Computed values

gaseous YCl3(NH3), name: amminetrichloroyttrium
functional: binary-encounter-Bethe (BEB) theory on G0W0 levels//ωB97X-D3(BJ)
remark: not checked against measurements
total electron-impact ionization cross section at 100 eV: 17.2 Å²
total electron-impact ionization cross section at 200 eV: 13.3 Å²
total electron-impact ionization cross section at 500 eV: 7.65 Å²
total electron-impact ionization cross section at 1000 eV: 4.59 Å²

gaseous Nb(O)H(OiPr)2, name: hydridodiisopropoxooxoniobium
functional: binary-encounter-Bethe (BEB) theory on G0W0 levels//ωB97X-D3(BJ)
remark: not checked against measurements
total electron-impact ionization cross section at 100 eV: 26.7 Å²
total electron-impact ionization cross section at 200 eV: 21.7 Å²
total electron-impact ionization cross section at 500 eV: 13.0 Å²
total electron-impact ionization cross section at 1000 eV: 7.91 Å²

gaseous Al(SiCl3)Cl2, name: dichloro(trichlorosilyl)aluminium
functional: binary-encounter-Bethe (BEB) theory on G0W0 levels//ωB97X-D3(BJ)
remark: not checked against measurements
total electron-impact ionization cross section at 100 eV: 20.9 Å²
total electron-impact ionization cross section at 200 eV: 15.9 Å²
total electron-impact ionization cross section at 500 eV: 8.97 Å²
total electron-impact ionization cross section at 1000 eV: 5.35 Å²

gaseous GeH3(OMe), name: methoxygermane
functional: binary-encounter-Bethe (BEB) theory on G0W0 levels//ωB97X-D3(BJ)
remark: not checked against measurements
total electron-impact ionization cross section at 100 eV: 9.02 Å²
total electron-impact ionization cross section at 200 eV: 7.12 Å²
total electron-impact ionization cross section at 500 eV: 4.15 Å²
total electron-impact ionization cross section at 1000 eV: 2.51 Å²

gaseous GeH2Me2, name: dimethylgermane
functional: binary-encounter-Bethe (BEB) theory on G0W0 levels//ωB97X-D3(BJ)
remark: not checked against measurements
total electron-impact ionization cross section at 100 eV: 10.3 Å²
total electron-impact ionization cross section at 200 eV: 7.83 Å²
total electron-impact ionization cross section at 500 eV: 4.44 Å²
total electron-impact ionization cross section at 1000 eV: 2.65 Å²

gaseous CHCl3, name: trichloromethane
functional: binary-encounter-Bethe (BEB) theory on G0W0 levels//ωB97X-D3(BJ)
remark: not checked against measurements
total electron-impact ionization cross section at 100 eV: 11.8 Å²
total electron-impact ionization cross section at 200 eV: 9.13 Å²
total electron-impact ionization cross section at 500 eV: 5.24 Å²
total electron-impact ionization cross section at 1000 eV: 3.14 Å²